1. Na3GaBr4 (Cmmm, No. 65): HSE06 theoretical direct gap Eg^dir 4.02 eV, theoretical energy gap including spin-orbit interaction 3.95 eV